First-principles data

r²SCAN predicts that the (311) facet of Mo-Cr compound MoCr in Fd-3m (film thickness 7.2 Å) has an E_surf of 3.47 J m-2.